{"compound": "gas-phase reaction of Sb(N(CH₃)₂)3 with atomic chlorine to form Sb(CH₃NCH₂)(N(CH₃)₂)2 and HCl", "method": "PBE0-D3(BJ)//ωB97X-D3(BJ)", "reaction enthalpy ΔHr (298 K) [kJ mol⁻¹]": -60.5}